rev-vdW-DF2 gives rhombohedral SrY4Se5 (No. 166) a density of states within about 0.4 eV of the Fermi level of 0.402 states/eV per atom.
DFT (r2SCAN) gives Pt(Au) (next to 6 Bi and 2 Cu) in trigonal Au2Cu4Sn3Bi3 (No. 156) (1 in 6) a density of states within about 0.4 eV of the Fermi level of 0.405 states/eV per atom.
vdW-DF3-opt1 gives Zn(Pd) (13-fold site) in orthorhombic Pd3Au2Al (No. 65) (8.33% Zn) a density of states within about 0.4 eV of the Fermi level of 0.297 states/eV per atom.
DFT (PBEsol) predicts that Bi(Pd) in cubic Pd3In (No. 221) (1 in 24) has a density of states within about 0.4 eV of the Fermi level of 0.508 states/eV per atom.
DFT (LDA) gives neutral V(Au) in tetragonal NbAu2 (No. 139) (27-atom cell) a density of states within about 0.4 eV of the Fermi level of 0.739 states/eV per atom.
BEEF-vdW gives Cd(In) (next to 2 In and 8 Sb) in tetragonal In6AsSb5 (No. 99) (1 in 12) a density of states within about 0.4 eV of the Fermi level of 0.406 states/eV per atom.
EV93 predicts that neutral V(Rh) in tetragonal La2Rh2Pd4B (No. 123) (36-atom cell) has a density of states within about 0.4 eV of the Fermi level of 0.192 states/eV per atom.
DFT (r2SCAN) gives Au(Si) in β1-trinickel silicide (25% Au) a density of states within about 0.4 eV of the Fermi level of 0.780 states/eV per atom, a spin polarisation near the Fermi level of -40.28 %, a net spin moment of the cell of 2.836 μB and a largest spin moment on one atom of 0.265 μB.
DFT (PBEsol) gives Fe substituting for Cr in CrMnAl (I4mm) (1 in 9) a density of states within about 0.4 eV of the Fermi level of 0.649 states/eV per atom.
DFT (r2SCAN) predicts that Ni(Ir) in hexagonal Mg4IrPtSn2 (No. 187) (1 in 4) has a density of states within about 0.4 eV of the Fermi level of 0.207 states/eV per atom.
optPBE-vdW gives Co(Fe) in tetragonal ScFeSi (No. 129) (1 in 8) a density of states within about 0.4 eV of the Fermi level of 0.757 states/eV per atom.
r²SCAN+rVV10 gives monoclinic La2NiPtSn (No. 6) a density of states within about 0.4 eV of the Fermi level of 0.672 states/eV per atom.
hybrid DFT (HSE06) gives monoclinic ordered In0.75Ga0.25Sb (No. 5) a density of states within about 0.4 eV of the Fermi level of 0.369 states/eV per atom.
DFT (r2SCAN) predicts that Mg3La4Y (P4/mmm) has a density of states within about 0.4 eV of the Fermi level of 1.151 states/eV per atom.
DFT (PBEsol) predicts that neutral V(Pt) in cubic PtZn3 (No. 221) (32-atom cell) has a density of states within about 0.4 eV of the Fermi level of 0.310 states/eV per atom.
hybrid DFT (HSE06) gives neutral La(i) in cubic La3TlC (No. 221) (35-atom cell) a density of states within about 0.4 eV of the Fermi level of 0.402 states/eV per atom.
GAM gives TiNiSi-type MnCoGe (remark: doubtful: the average over energy may be far from the value at the Fermi level itself, and can even change the other way) a density of states within about 0.4 eV of the Fermi level of 0.491 states/eV per atom.
DFT (r2SCAN) gives monoclinic ordered Hf0.25Zr0.5Ti0.25N (No. 12) a density of states within about 0.4 eV of the Fermi level of 0.370 states/eV per atom.
DFT (LDA) predicts that Zn(Au) (6-fold site) in orthorhombic Au7CuIn2Sb2 (No. 69) (1 in 14) (remark: doubtful) has a density of states within about 0.4 eV of the Fermi level of 0.392 states/eV per atom.
mBEEF predicts that Mo substituting for Fe in Zr2Nb3Fe (R-3m) (1 in 4) has a density of states within about 0.4 eV of the Fermi level of 0.975 states/eV per atom.
DFT (r2SCAN) gives Pb(Al) in tetragonal ordered TiCo2Ga0.5Al0.5 (No. 123) (1 in 4) a density of states within about 0.4 eV of the Fermi level of 0.367 states/eV per atom, a spin polarisation near the Fermi level of 63.08 %, a net spin moment of the cell of 9.03 μB and a largest spin moment on one atom of 1.003 μB.
hybrid DFT (HSE06) gives Mg(In) in cubic Zr6AgIn (No. 200) (1 in 4) a density of states within about 0.4 eV of the Fermi level of 0.761 states/eV per atom.
optB88-vdW predicts that triclinic SnGe13 (No. 1) has a density of states within about 0.4 eV of the Fermi level of 0.041 states/eV per atom.
r²SCAN+SOC gives triclinic Mo3VS3Te5 (No. 1) a density of states within about 0.4 eV of the Fermi level of 0.311 states/eV per atom.